Simulation summary

PBEsol ΔSCF on r2SCAN+rVV10 geometries predicts that a surface Co atom (bonded to 9 Co, and to Cl and Al of the adsorbate; level with the adsorbate-free surface's top heavy atom) beside intact adsorbed AlMe2Cl on pristine cobalt (0001) substrate (at a coverage of 1.19/nm²) (remark: its lab check passed, but had no case like this; partly dissociated, with a bond stretched by over 18%; at best metastable, as a reacted form is lower; about the mean of a spin-split line) has a XPS chemical shift of Co 2p3/2 from the substrate component of -0.17 eV.

ωB97M-V/C-PCM//B3LYP-D4 gives the aqueous cleavage of the Ge-O bond of Ge(OH)3-OGe(OH)3 (a cluster model of GeO2) by water (4 further explicit waters, in pure water, associative path) (remark: this method missed its lab check; the change with temperature is unreliable) a log10 of the pseudo-first-order Eyring rate constant per bond in s⁻¹ at 80 °C in pure water of 2.1 and a log10 of the pseudo-first-order Eyring rate constant per bond in s⁻¹ at 160 °C in pure water of 1.7.

PBEsol (partly with r2SCAN force constants) + T-matrix and Boltzmann transport predicts that a Sb dopant on a Ga site (Sb_Ga) in alpha-gallium nitride (defect charge +1, spin moment 1 μ_B, n_def = 1×10²⁰ cm⁻³, scattering by free carriers excluded, direction-averaged) (remark: the same calculation in r2SCAN missed its lab check on dopants that give free carriers; the defect's scattering is probably a little low; leaves out scattering by the defect's spin or reorientation) has a phonon thermal conductivity k_ph at 300 K for a Casimir length of 20 nm of 15.7 W m⁻¹ K⁻¹, a phonon thermal conductivity k_ph at 300 K for a Casimir length of 100 nm of 32.6 W m⁻¹ K⁻¹ and a phonon thermal conductivity k_ph at 300 K for a Casimir length of 1000 nm of 52.3 W m⁻¹ K⁻¹.

HSE06 hybrid DFT predicts that an interstitial O atom close to the interface between Al2O3 and 4H-SiC(0001) (0.4 Å into a-Al2O3 from interface 2 (C-face 4H-SiC(000-1)/Al2O3), coordinated by 1 Al and 1 C in charge state +1, by 1 Al and 1 C in charge state 0) (remark: one site in one model) has a net spin polarization N↑ − N↓ in charge state +1 of 1 Bohr magnetons, a closest-neighbor bond length of the O atom, to C, charge state +1 of 1.367 Å, an atomic charge of O in the intrinsic atomic orbital basis, charge state +1 of -0.58 e and a highest Hirshfeld atomic spin density, on C, q = +1 of 0.18 Bohr magnetons.

HSE06 hybrid DFT predicts that an interstitial H atom adjacent to a vanadium dopant on a Si site in 4H-silicon carbide [P6_3mc, no. 186] (4H polytype, charge 0, spin 1, on the quasi-cubic site of Si, about Cs symmetry, nucleus: Si with 4 C at 1.84 to 1.93 Å, 2.73 Å from the atom with the most spin, mean of 2 alike) (remark: the isotropic part lacks core polarization) has a ²⁹Si isotropic hyperfine coupling constant of -18.7 MHz and an anisotropic ²⁹Si hyperfine constant b (A∥ = a + 2b) of -0.91 MHz.

TASK on r2SCAN geometries predicts that GaAlAs2 (space group P-4m2) in which Zn replaces 3.12% of the Al atoms (3.4×10²⁰ cm⁻³) (ordered alloy, neutral dopants in a periodic supercell, undoped r2SCAN lattice parameters, without SOC) (remark: the same calculation in HSE06 missed its lab check) has an optical hole mass with E_F shifted rigidly in the undoped host bands to give the same hole count of 0.464 mₑ and a bare plasma frequency ω_p of the pristine host under rigid-band p-type doping to the same carrier density of 1.01 eV.

GGA-PBEsol predicts that Ag (silver) [Fm-3m, no. 225] (shear plane (110), shear direction [001], remaining stresses zero) (remark: not checked against measurements; in r2SCAN an instability sets in before the peak) has an engineering shear strain γ at the ideal shear strength of 24.5 %.

collision theory for hard spheres 5 Å across predicts that the gas-phase oxidative addition Ir(Me-amd)(CO) + SiH2Cl2 → Ir(Me-amd)(SiH2Cl)Cl(CO) (Me-amd: N,N'-dimethylacetamidinate) (remark: not checked against measurements; no saddle was found, and the real rate may be far lower; may be far slower at low pressure) has a common logarithm of an upper bound on the second-order rate coefficient in cm³ molecule⁻¹ s⁻¹ at 100 °C in the infinite-pressure limit of -9.6, a common logarithm of an upper bound on the second-order rate coefficient in cm³ molecule⁻¹ s⁻¹ at 200 °C in the infinite-pressure limit of -9.5, a common logarithm of an upper bound on the second-order rate coefficient in cm³ molecule⁻¹ s⁻¹ at 300 °C in the infinite-pressure limit of -9.5 and a common logarithm of an upper bound on the second-order rate coefficient in cm³ molecule⁻¹ s⁻¹ at 400 °C in the infinite-pressure limit of -9.5.

RPBE gives a single Fe adatom at a close-packed step of Nb(110) (remark: the same calculation in r2SCAN+rVV10 missed its lab check on metal adatoms; the adatom is metastable, as it's lower once it enters or rearranges the surface; the slab's magnetism may be an artefact) an adsorption energy of the adatom attached to the step from the lower terrace, free-atom reference (negative = bound) of -4.064 eV.

r2SCAN+rVV10 predicts that a C atom (in a molecule with no bond to the surface; bonded to 3 H and C; one of 4 alike) of intact adsorbed Zr(NEtMe)4 on (101)-oriented α-cristobalite SiO2 with surface concentrations of 2.4 × 10¹⁴ OSi(CH3)3/cm² and 2.4 × 10¹⁴ OH/cm² (at a coverage of 0.61/nm²) (remark: one of several forms of this termination) has a length of the C–H bond of 1.09 Å, a bonded C–C distance of 1.52 Å and a z coordinate relative to the highest non-hydrogen atom of the slab without adsorbate of 5.6 Å.

r2SCAN+rVV10 gives Al-Mo co-doped Pbcn HfO2 (6.25 cat.% Al, 3.12 cat.% Mo) (zero external stress, random alloy modelled by one Hf29Al2MoO64 SQS) (remark: not checked against measurements) a relative energy (polar Pca2_1 phase = 0) of 28.4 meV per formula unit.

HISS gives an N vacancy with added H near the interface of Si3N4 on the polar faces of GaN (interface 2 between GaN (N face, (000-1)) and amorphous Si3N4, 1.4 Å into the Si3N4) (remark: one site in one model; the passivant doesn't stay bonded at the defect; not checked against measurements) a H binding energy at fixed charge state q = +1 (free-atom reference, positive = bound) of 1.37 eV.

a mean-field microkinetic model on rev-vdW-DF2 (worse than guessing on published processes) gives NiSi2 grown by thermal ALD on Si-terminated NiSi2(111) with the pulse sequence (EtCp)2Ni → SiH3Cl (doses: 10 Pa for 2 s then 100 Pa for 10 s, with 5 s purges) (remark: this model missed its lab check; growth from the precursor alone may be false; the model has no sink for the precursor's carbon, so any that stays limits growth; saturation is unsure, as dense layers rebuild the surface; no growth of NiSi2; that may be false, as this functional puts deposition too far uphill) a net Ni GPC at 100 °C of 0.065 atoms/nm² and a net Si GPC at 100 °C of 0.00 atoms/nm².

ωB97X-D3(BJ) predicts that an intermediate of the gas-phase ligand exchange HfI4 + Ga(CH3)3 → Hf(CH3)I3 + Ga(CH3)2I (singlet, with both the old and the new bonds, off the path) has a distance between the Ga and I atoms that become bonded in the reaction of 2.68 Å and a Mayer bond order of the Ga–I bond formed in the reaction of 0.53.

r2SCAN on r2SCAN+rVV10 geometries gives a surface O atom (bonded to Ir, and to Ta of the adsorbate; 0.7 Å above the adsorbate-free surface's top heavy atom) beside intact adsorbed TaF5 on Ir(111)-(2×2)-O (θ = 1/4, fcc sites) (at a coverage of 0.98/nm²) (remark: a bond of the surface opens) an initial-state Bader charge of O (no core hole) of -1.00 e and a q_Bader(O) with the core hole (hole charge included) of -0.67 e.

r2SCAN meta-GGA gives Ge-substituted AlAs (F-43m, 3.12% Ge occupancy on the As site, 6.8×10²⁰ cm⁻³) (non-SOC calculation, ordered array of neutral impurities, host at its undoped r2SCAN lattice constants) (remark: the same calculation in HSE06 missed its lab check) an optical hole mass with E_F shifted rigidly in the undoped host bands to give the same hole count of 0.552 mₑ and a bare plasma frequency ω_p of the pristine host under rigid-band p-type doping to the same carrier density of 1.31 eV.

r2SCAN meta-GGA predicts that Sr-doped monoclinic Hf0.5Zr0.5O2 (P21/c) with Sr on 3.12% of cation sites and charge-compensating vacancies on 1.56% of O sites (epitaxially strained to the (111) plane of the polar phase at 0% biaxial strain, in its own lowest-energy orientation, single Zr16Hf15SrO63 SQS) (remark: not checked against measurements; the monoclinic phase is strongly distorted) has a ΔE relative to the polar Pca2_1 film of 32.9 meV per formula unit.

DD-PBE0 on HSE06 geometries predicts that Au on In's site in bixbyite In2O3 [Ia-3] (charge +1, spin 1/2, on the In site with 6 O at a mean 2.18 Å, about Ci symmetry, nucleus: In with 6 O at 2.12 to 2.27 Å, 3.35 Å from the atom with the most spin, mean of 2 alike) (remark: this charge is never the stable one) has an indium-115 quadrupole coupling constant eQV_zz/h of 148 MHz and a Voronoi spin population of the atom of 0.000 electrons.

r2SCAN+rVV10//rev-vdW-DF2 predicts that the reaction TiF4* → TiF3* + F* on Al-terminated Al3Ti(110) precovered with 3.6 CH3CH(CH2)CH3 per nm² (lateral cell area: 1.4 nm²) (remark: the same calculation in rev-vdW-DF2 missed its lab check on clean surfaces' barriers; the saddle has no imaginary mode on a rigid slab; the layer rearranges into a higher form than its reference, and a lower one may exist) has an activation energy (E_a) relative to the adsorbed reactant state of 0.85 eV, an apparent activation barrier, referenced to the gas-phase reactant of -1.08 eV and a ΔΔE_TS (covered − clean, each vs. gas phase) of 0.44 eV.

RPBE on rescaled r2SCAN geometries gives one chlorine atom introduced into the amorphous W36Si14N50 structure (in one cell, at the most stable site, with nearby atoms W 2.51, N 2.67, N 2.69, W 2.72, N 2.82 Å away, without zero-point energy) (remark: not checked against measurements; a cell of the glass isn't fully settled; a learned potential made the glass) an incorporation energy per atom at the most stable site (Cl2 gas reference) of -0.38 eV.

HSE06 hybrid DFT predicts that a Bi dopant on a Zr site (Bi_Zr) in baddeleyite (zirconium dioxide) (total magnetic moment 1 μB for q = 0 and 0 μB for q = -1) (remark: one charge is never the lowest (negative U)) has a mass-weighted lattice relaxation ΔQ between the 0 and -1 charge states of 1.35 amu^½ Å and a largest atom displacement on changing charge state, 0/-1 of 0.13 Å.

r2SCAN+rVV10//rev-vdW-DF2 predicts that SiH2I adsorbate on the Si-terminated (011) surface of IrSi (axis setting b < a < c) precovered with 8.9 Cl atoms per nm² (lateral cell area: 1.57 nm²) (remark: the same calculation in rev-vdW-DF2 missed its lab check on clean surfaces) has a formation energy relative to SiH4(g), HI(g) and H2(g) of -2.37 eV.

r2SCAN meta-GGA predicts that Os_Ti at the unstable stacking fault along the 1/3[-12-10] slip path on (10-10) in Ti (titanium) [P6_3/mmc, no. 194] (remark: this method probably overstates the magnetism) has a nearest-neighbor distance of Os on the site nearest the fault plane of 2.474 Å and a shortest bond length of Os in the bulk-like region away from the fault of 2.567 Å.

r2SCAN molecular dynamics predicts that the recoil ejection of AlF from the surface of bare α-Al2O3(0001) treated so that O is replaced by 2 F (0.7 per nm²) (collective outward surface-normal kick of AlF, 2 Al-O and 1 Al-F substrate bonds, Al 1.63 Å below the highest atom, 1.37 nm² cell, 0 K) (remark: not checked against measurements) has an estimated outward kinetic energy of the ejected AlF after a recoil of 15.34 eV of 0.83 eV.